When HfPt2Ni (space group P4/mmm, tetragonal) is calculated with WC, the density of electronic states g(E) within roughly 0.4 eV on either side of the Fermi level is 0.290 states/eV per atom.